- Ga2AlCd3Sb3Te3 (Cm): PBEsol formation energy from the elements -0.22 eV per atom